r2SCAN meta-GGA predicts that YScZr2P4 (P2/m) has an interband ε2 (0.5 eV) of 8.9, an interband ε2 (0.75 eV) of 8.2, an interband ε2 (1 eV) of 6.2, an interband ε2 (1.25 eV) of 6.2, an interband ε2 (1.5 eV) of 6.5 and an interband ε2 (2 eV) of 7.7. r2SCAN meta-GGA gives Sc5ZrPd4 (P4/mmm) an interband ε2 (3 eV) of 5.6 and an interband ε2 (5 eV) of 12. r2SCAN meta-GGA gives YPS (P4/nmm) an interband ε2 (3 eV) of 3.9 and an interband ε2 (5 eV) of 10. r2SCAN meta-GGA predicts that La3Pd4Al7 (C2/m) has an interband ε2 (3 eV) of 11 and an interband ε2 (5 eV) of 7.7. r2SCAN meta-GGA predicts that ScRe2O6 (P2_1/c) has an interband ε2 (3 eV) of 2.6 and an interband ε2 (5 eV) of 5.5. r2SCAN meta-GGA gives Zr3Ir2Pd (Cmmm) an interband ε2 (3 eV) of 11 and an interband ε2 (5 eV) of 12. r2SCAN meta-GGA gives La3Pd7As4 (C2/m) an interband ε2 (3 eV) of 13 and an interband ε2 (5 eV) of 7.7. r2SCAN meta-GGA predicts that TaWFe4 (F-43m) has an interband ε2 (0.5 eV) of 94, an interband ε2 (0.75 eV) of 73, an interband ε2 (1 eV) of 57, an interband ε2 (1.25 eV) of 40, an interband ε2 (1.5 eV) of 31 and an interband ε2 (2 eV) of 32. r2SCAN meta-GGA predicts that Ba3In4Sn2 (C2/m) has an interband ε2 (0.5 eV) of 21, an interband ε2 (0.75 eV) of 16, an interband ε2 (1 eV) of 14, an interband ε2 (1.25 eV) of 18, an interband ε2 (1.5 eV) of 19 and an interband ε2 (2 eV) of 19. r2SCAN meta-GGA gives LaMg7Zn5 (Imm2) an interband ε2 (0.5 eV) of 88, an interband ε2 (0.75 eV) of 65, an interband ε2 (1 eV) of 52, an interband ε2 (1.25 eV) of 58, an interband ε2 (1.5 eV) of 54 and an interband ε2 (2 eV) of 25. r2SCAN meta-GGA gives Zr2RhPt (Amm2) an interband ε2 (0.5 eV) of 63, an interband ε2 (0.75 eV) of 45, an interband ε2 (1 eV) of 35, an interband ε2 (1.25 eV) of 29, an interband ε2 (1.5 eV) of 23 and an interband ε2 (2 eV) of 20. r2SCAN meta-GGA gives CrFe3 (Immm) an interband ε2 (3 eV) of 26 and an interband ε2 (5 eV) of 7.2.